DFT results

ordered Ru<sub>3</sub>Ge<sub>0.5</sub>Sn<sub>0.5</sub> (space group R-3m) by LAK (remark: doubtful: it includes the strain energy of another functional's geometry) => formation energy 0.12 eV per atom
ZrWGe<sub>2</sub> (space group Pmmn) by r2SCAN => density of states within about 0.4 eV of the Fermi energy 0.466 states/eV per atom
Fe<sub>2</sub>Cu<sub>2</sub>InAl (space group P-6m2), at 2.5 GPa by PET-OMat-S (machine-learned potential) => atomic volume 13.6 Å3/atom
Ag<sub>4</sub>Sn (space group Ccce) by PBEsol => density of states within about 0.2 eV of the Fermi energy 0.388 states/eV per atom
LaAgOSe (space group P3m1) by PBE => mass per unit volume 5.915 g/cc, average nearest-neighbor distance 2.482 Å, cell parameter a 4.247 Å, lattice parameter c 6.143 Å, mean distance between the selenium site and the 3 closest atoms 2.542 Å
Ti<sub>2</sub>TaNbW<sub>4</sub> (space group P2/m), +1.5% uniaxial strain along [100] by PBE => calculated VBM–CBM gap 0.00 eV
SrPb<sub>2</sub>TeO<sub>6</sub> (space group Fm-3m) by PBE => atomic volume 15.9 Å3/atom
TiYAl<sub>2</sub>O<sub>6</sub> (space group I-42m) by PBE => largest single-site spin moment (m<sub>max</sub>) 0.719 μB
ScMgGe (space group P6<sub>3</sub>/mmc) by PET-OMAD-S (machine-learned potential) => lowest zone-centre optic mode frequency (negative when imaginary) 81.39 cm^-1
RuPt<sub>3</sub>GeSi<sub>3</sub> (space group Pm) by PET-OMat-S (machine-learned potential) => K<sub>0</sub> 177 GPa
SnReS<sub>4</sub> (space group P2/m) by rev-vdW-DF2 => formation energy -0.40 eV per atom
TiMoC (space group P31m) by r2SCAN => density of states within about 0.2 eV of the Fermi energy 0.541 states/eV per atom
ZrN (zirconium nitride) (space group P6<sub>3</sub>/mmc), -1.5% biaxial strain in the (0001) plane, other dimensions held by CHGNet 0.3.0 (machine-learned potential) => ΔE vs. the undeformed cell 9.104 meV/atom, mean biaxial stress (tension positive) -7.953 GPa
LuSnPBr (space group R3m), -0.75% uniaxial strain along [0001] by r2SCAN => density of states within about 0.2 eV of the Fermi energy 0.530 states/eV per atom, average Fermi velocity 2.603 10⁵ m/s
BaSrTi<sub>2</sub>O<sub>6</sub> (BST50) (space group P4/mmm), +1% uniaxial strain along [110] by rigid-ion Morse (force field) => ΔE vs. the undeformed cell 0.539 meV/atom, uniaxial stress (tension positive) 1.375 GPa
CsGaS<sub>2</sub>-mC16, -1.2% biaxial strain in the (001) plane by RPBE => ΔE vs. the undeformed cell 0.582 meV/atom, mean biaxial stress (tension positive) -0.220 GPa